SiSn [C2/c] by PW91 (remark: doubtful: it includes the strain energy of another functional's geometry) → formation energy per atom 0.1 eV atom⁻¹
Cu₇Ag₂NiIr₂ [Pmm2] by r2SCAN+rVV10 → formation energy per atom 0.2 eV atom⁻¹